Simulation summary

HISS gives an Ag-on-Si substitution in β-silicon nitride (M_tot = 1 μ_B at q = -2, M_tot = 0 μ_B at q = -3) a ΔQ (-2/-3) of 1.34 amu^½ Å and a maximum displacement of any atom between the q = -2 and q = -3 geometries of 0.11 Å.

DD-r2SCAN gives the vacancy-Sc pair (V(N)–Sc(Ga)) in α-gallium nitride (M_tot = 0 μ_B at q = +1, M_tot = 1 μ_B at q = 0) a ΔQ (+1/0) of 2.34 amu^½ Å and a maximum displacement of any atom between the q = +1 and q = 0 geometries of 0.13 Å.

DFT (r2SCAN) predicts that an Ir interstitial in 4H-silicon carbide (M_tot = 0 μ_B at q = +1, M_tot = 1 μ_B at q = 0) has a ΔQ (+1/0) of 3.48 amu^½ Å and a maximum displacement of any atom between the q = +1 and q = 0 geometries of 0.42 Å.

hybrid DFT (HSE06) predicts that a substitutional Ru dopant in diamond (carbon) (M_tot = 1 μ_B at q = +1, M_tot = 0 μ_B at q = 0) has a ΔQ (+1/0) of 0.23 amu^½ Å and a maximum displacement of any atom between the q = +1 and q = 0 geometries of 0.02 Å.

HISS gives a vanadium interstitial in zinc blende SiGe (ordered compound, not a random alloy, M_tot(q = +2) = 3 μB, M_tot(q = +1) = 4 μB) a ΔQ (+2/+1) of 0.57 amu^½ Å and a maximum displacement of any atom between the q = +2 and q = +1 geometries of 0.02 Å.

DD-r2SCAN predicts that a Cu-on-Hf substitution in monoclinic hafnium oxide in P21/c (total spin moment of 1 μB in the 0 charge state and 2 μB in the -1 charge state, with a metastable structure in the -1 charge state) (remark: the same atoms are lower as another defect) has a ΔQ (0/-1) of 2.28 amu^½ Å and a maximum displacement of any atom between the q = 0 and q = -1 geometries of 0.16 Å.

DFT (r2SCAN) predicts that Sn on Si's site next to interstitial Si in diamond cubic Si in Fd-3m (net spin 0 μB at charge +2 and 1 μB at charge +1) (remark: one charge is never the lowest (negative U)) has a ΔQ (+2/+1) of 2.48 amu^½ Å and a maximum displacement of any atom between the q = +2 and q = +1 geometries of 0.40 Å.

hybrid DFT (HSE06) gives H_i close to the Ge(001)–GeO2 boundary (0.8 Å from interface 1 in a-GeO2, bonded to 1 O for q = +1 and to 1 O for q = -1) (remark: one site in one model; includes a wider rearrangement of the stack; the H stays a proton, with its electrons on the stack's own atoms; this method missed its lab check; includes rebonding) a ΔQ (+1/-1) of 16.3 amu^½ Å.

DFT (r2SCAN) predicts that a C interstitial in wurtzite aluminum nitride in P63mc (M_tot = 0 μ_B at q = +4, M_tot = 1 μ_B at q = +3) (remark: one charge is never the lowest (negative U); the same atoms are lower as another defect; an unsure charge correction) has a ΔQ (+4/+3) of 1.55 amu^½ Å and a maximum displacement of any atom between the q = +4 and q = +3 geometries of 0.21 Å.

HISS gives a La monovacancy in A-lanthanum oxide (M_tot = 1 μ_B at q = -2, M_tot = 0 μ_B at q = -3) (remark: one charge is never the lowest (negative U)) a ΔQ (-2/-3) of 3.95 amu^½ Å and a maximum displacement of any atom between the q = -2 and q = -3 geometries of 0.24 Å.

hybrid DFT (HSE06) gives B on Si's site in alpha-quartz SiO2 in P3221 (net spin 2 μB at charge +1 and 1 μB at charge 0, in a metastable form at charge 0) (remark: the same atoms are lower as another defect) a ΔQ (+1/0) of 2.89 amu^½ Å and a maximum displacement of any atom between the q = +1 and q = 0 geometries of 0.35 Å.

hybrid DFT (HSE06) predicts that a vacancy of O in beta-Ga2O3 in C2/m (on the O site with 3 Ga neighbours at a mean 1.87 Å, net spin 1 μB at charge +1 and 0 μB at charge 0, in a metastable form at charge +1) (remark: one charge is never the lowest (negative U)) has a ΔQ (+1/0) of 3.46 amu^½ Å and a maximum displacement of any atom between the q = +1 and q = 0 geometries of 0.26 Å.

hybrid DFT (HSE06) gives H_i near the SiO2/Si0.75Ge0.25(001) interface, Si0.75Ge0.25 strained to Si (1.9 Å from interface 2 in a-SiO2, bonded to 1 O for q = +1 and to 1 Si for q = -1) (remark: one site in one model; a metastable level; a lower state of another sort isn't counted; the H stays a proton, with its electrons on the stack's own atoms; its depth differs with its charge; this method missed its lab check; includes rebonding) a ΔQ (0/-1) of 9.5 amu^½ Å.

DFT (r2SCAN) gives Br on O's site in α-Al2O3 in R-3c (net spin 1 μB at charge +2 and 0 μB at charge +1, in a metastable form at charge +1) (remark: one charge is never the lowest (negative U)) a ΔQ (+2/+1) of 1.61 amu^½ Å and a maximum displacement of any atom between the q = +2 and q = +1 geometries of 0.15 Å.